According to rev-vdW-DF2, a 2D sheet of 2H-SnS2 (No. 164) (thickness of 2 layers) has a conduction band minimum below the vacuum level of 5.4 eV. Experiment gives SnS2 (P-3m1) an electron affinity of 4.16 eV (single crystal, 300 K, slight surface contamination, possible band bending, XPS and IPES).

According to DFT (r2SCAN), the (001) surface of rock-salt AgBr (No. 225) (film thickness 11.7 Å) has a conduction band minimum below the vacuum level of 4.3 eV. In the lab, AgBr (Fm-3m) shows an electron affinity of 3.5 eV (p-type).